We ran WC on fcc Ag (-0.75% (001) biaxial strain) and found that its c-axis resistivity scaling figure of merit (ρ0λ) is 8.320 10⁻¹⁶ Ω m². When TaMo (space group P4/mmm, #123) (3/3 superlattice) is calculated with DFT-r2SCAN, the c-axis resistivity scaling figure of merit (ρ0λ) is 12.09 10⁻¹⁶ Ω m². When ε-HfH₂ is calculated with DFT (LDA), the c-axis resistivity scaling figure of merit (ρ0λ) is 17.86 10⁻¹⁶ Ω m². We ran DFT-r2SCAN on NbTa2C3 (space group I4/mmm) (on the lattice of ZrTa2C3) and found that its c-axis resistivity scaling figure of merit (ρ0λ) is 21.92 10⁻¹⁶ Ω m².